Calculated properties

GGA-PBEsol predicts that InScO3 [R32] (remark: without LO-TO splitting) has a highest zone-center phonon frequency of 611 cm-1. GGA-PBE gives orthorhombic MgN2Si (+1% uniaxial strain along [100]) an energy relative to the unstrained cell of 0.791 meV/atom and a uniaxial stress, positive in tension of 2.439 GPa. PET-OMAD-S (machine-learned potential) predicts that CGe3Si8 [Cm, No. 8] (-3% uniaxial strain along [100]) has a volume of 19.4 Å³/atom. GGA-PBE predicts that Al4BN6Y [P3m1, No. 156] (at 6 GPa) (remark: doubtful) has a mean electron effective mass of 1.99 m_e.